[r2SCAN] V6O13 (Fmmm), (115) surface, ending in O (out of 5 O) over 4 O (out of 5 O) and V: surface energy = 1.09 J/m²
[r2SCAN] FeZn13(110) surface (C2/m, no. 12), Zn termination above 2 Zn: surface energy = 1.04 J/m²
[r2SCAN] CsMgH3(10-11) surface (R-3m, no. 166), half a plane of CsH termination above Cs: surface energy = 0.27 J/m²
[r2SCAN] ThCr2Si2-type BaRu2As2(101) surface, As termination above Ru: surface energy = 1.32 J/m²
[r2SCAN+U+rVV10] CsTi2Cl7(10-1) surface (P21/m, no. 11), Cl termination above 2 Cl: surface energy = 0.15 J/m²
[r2SCAN] ErPdZn(10-10) surface (P-62m, no. 189), Er termination above Pd: surface energy = 1.49 J/m²
[r2SCAN] LiSbF6(10-14) surface (R-3, no. 148), F termination above F: surface energy = 0.27 J/m²
[r2SCAN] Mn2GeS4 (Pnma), (110) surface, ending in 2 S over GeS2: surface energy = 0.73 J/m²
[r2SCAN] V10Mn(010) surface (C2/m, no. 12), V10Mn termination above V10Mn: surface energy = 2.49 J/m²
[r2SCAN] V4MoSb4(210) surface (I4/m, no. 87), VSb (out of V4MoSb2) termination above Sb, V3MoSb (out of V4MoSb2) and Sb: surface energy = 0.65 J/m²
[r2SCAN] ThCr2Si2-type SrCo2Si2 (I4/mmm), (001) surface, ending in half a plane of Sr over Si: surface energy = 1.16 J/m²
[r2SCAN] BaSrAuO3(100) surface (C2/m, no. 12), 2 O termination above BaSr: surface energy = 0.69 J/m²
[r2SCAN] Y4GeS3 (I4/mmm), (100) surface, ending in Y4GeS3 over Y4GeS3: surface energy = 0.72 J/m²
[r2SCAN] MnIr2Te6(010) surface (C2/m, no. 12), MnIr2Te6 termination above MnIr2Te6: surface energy = 0.80 J/m²
[r2SCAN] Li2Sn(OH)6(010) surface (P21/c, no. 14), H termination above half a plane of Li2O4H2, H, O and Sn: surface energy = 0.41 J/m²
[r2SCAN] LiAlCl4(010) surface (P21/c, no. 14), Li termination above Cl: surface energy = 0.11 J/m²